First-principles data

TASK run on oxygen vacancy (V_O) close to the interface of indium-terminated InP(001) with Al2O3, 4.6 Å into the amorphous Al2O3 from interface 1, the upper cation-terminated (001) face of InP against Al2O3, at a site bonded to 3 Al (remark: one site in one model; shallow levels aren't counted; a charge may be bound only by the small cell; a lower structure may be missing) finished: defect charge q stable over the whole InP bandgap = 2 e